Compound, Symmetry, Case, Method, Remark, Reduction of the lattice thermal conductivity at 300 K [%], Added thermal resistivity at 300 K [m K/kW]
zinc-blende BP, F-43m, "W on B's site, charge +1, 2 unpaired electrons, no free-carrier scattering, 1e20 defects/cm³", HSE06 (partly with r2SCAN force constants) + T-matrix and Boltzmann transport, "the same calculation in r2SCAN missed its lab check on dopants that give free carriers; leaves out scattering by the defect's spin or reorientation; from a small supercell, whose images affect the defect strongly", 79, 7.0
IGZO, R3m, "point defect Na_Zn, ordered host, defect charge -1, defect density 1E20/cm³, carrier scattering of phonons omitted, direction-averaged", r2SCAN + T-matrix and Boltzmann transport, "this method missed its lab check on dopants that give free carriers; the defect's scattering is probably a little low; the change in the bonds probably reaches beyond the atoms calculated; the real, disordered material conducts heat much less well; probably a little high, from the phonon mesh", 7.8, 3.4
bixbyite diindium trioxide, -, "point defect Ni_In, S6 site of the In sublattice, net charge +1, 1x10^20 defects per cm^3, ignoring scattering by free electrons and holes", PBEsol (partly with r2SCAN force constants) + T-matrix and Boltzmann transport, the same calculation in r2SCAN missed its lab check on dopants that give free carriers; the defect's scattering is probably a little low; the change in the bonds probably reaches beyond the atoms calculated, 7.5, 6.3
4H-carborundum, P6_3mc, "point defect W_Si, 1×10²⁰ cm⁻³ defects of charge +2 on quasi-cubic Si sites of the 4H lattice, mean over crystal directions, ignoring scattering by free carriers", PBEsol (partly with r2SCAN force constants) + T-matrix and Boltzmann transport, "the same calculation in r2SCAN missed its lab check on dopants that give free carriers; the defect's scattering is probably a little low; from a small supercell, whose images affect the defect strongly", 72, 6.1
MgO, Fm-3m, "Be on Mg's site, neutral, Be relaxed off the site, 1e20 defects/cm³", r2SCAN + T-matrix and Boltzmann transport, this method missed its lab check, 19, 4.3
diamond (carbon), -, "point defect Zn_C, defect density 1e20 cm-3, +1 charge state, 3 unpaired spins, electron-phonon scattering not included", HSE06 (partly with r2SCAN force constants) + T-matrix and Boltzmann transport, "the same calculation in r2SCAN missed its lab check on dopants that give free carriers; leaves out scattering by the defect's spin or reorientation; from a small supercell, whose images affect the defect strongly", 75, 1.2
zinc-blende aluminium antimonide, -, "point defect Ni_i, charge state 0, 1×10²⁰ defects per cm³", PBEsol (partly with r2SCAN force constants) + T-matrix and Boltzmann transport, the same calculation in r2SCAN missed its lab check, 44, 19
alpha-germanium, -, "point defect Cd_Ge, [defect] = 1×10²⁰ cm⁻³, q = -2, ignoring scattering from mobile carriers", r2SCAN + T-matrix and Boltzmann transport, this method missed its lab check on dopants that give free carriers, 40, 11
cubic indium monophosphide, F-43m, "point defect Na_In, [defect] = 1×10²⁰ cm⁻³, q = -2, ignoring scattering from mobile carriers", PBEsol (partly with r2SCAN force constants) + T-matrix and Boltzmann transport, the same calculation in r2SCAN missed its lab check on dopants that give free carriers; the defect's scattering is probably a little low, 70, 46
rutile tin(IV) oxide, P4_2/mnm, "point defect Nb_Sn, charge state +1, free-carrier scattering neglected, defect concentration 1 × 10²⁰ cm⁻³, directionally averaged", r2SCAN + T-matrix and Boltzmann transport, this method missed its lab check on dopants that give free carriers; the defect's scattering is probably a little low; the change in the bonds probably reaches beyond the atoms calculated, 13, 3.1
zinc-blende aluminum monophosphide, F-43m, "point defect As_Al, [defect] = 1×10²⁰ cm⁻³, q = +2, ignoring scattering from mobile carriers", r2SCAN + T-matrix and Boltzmann transport, this method missed its lab check on dopants that give free carriers; the defect's scattering is probably a little low, 45, 7.6
α-Al2O3, R-3c, "Hf on Al's site, charge +1, no free-carrier scattering, 1e20 defects/cm³, averaged over directions", PBEsol (partly with r2SCAN force constants) + T-matrix and Boltzmann transport, the same calculation in r2SCAN missed its lab check on dopants that give free carriers; the defect's scattering is probably a little low; may not be converged in the phonon mesh, 32, 13
wurtzite AlN, P63mc, "Ru on Al's site, charge +1, no free-carrier scattering, 1e20 defects/cm³, averaged over directions", HSE06 (partly with r2SCAN force constants) + T-matrix and Boltzmann transport, "the same calculation in r2SCAN missed its lab check on dopants that give free carriers; the defect's scattering is probably a little low; from a small supercell, whose images affect the defect strongly", 61, 4.7
zinc-blende GeSi, -, "point defect W_Ge, chemically ordered model, uncharged defects at 1E20/cm³, 2 unpaired e⁻ per defect", HSE06 (partly with r2SCAN force constants) + T-matrix and Boltzmann transport, "the same calculation in r2SCAN missed its lab check; leaves out scattering by the defect's spin or reorientation; from a small supercell, whose images affect the defect strongly; the real, disordered material conducts heat much less well", 68, 16
elemental silicon-I, -, "point defect Hf_Si, neutral charge state, relaxed off-site Hf, defect density 1e20 cm^-3", HSE06 (partly with r2SCAN force constants) + T-matrix and Boltzmann transport, "the same calculation in r2SCAN missed its lab check; from a small supercell, whose images affect the defect strongly", 75, 17
monoclinic gallium sesquioxide, -, "point defect W_Ga, octahedral Ga site, +3 charge state, free-carrier scattering neglected, defect concentration 1×10²⁰ cm⁻³, directionally averaged", PBEsol (partly with r2SCAN force constants) + T-matrix and Boltzmann transport, "the same calculation in r2SCAN missed its lab check on dopants that give free carriers; the defect's scattering is probably a little low; the change in the bonds probably reaches beyond the atoms calculated; probably a little high, from the phonon mesh", 41, 41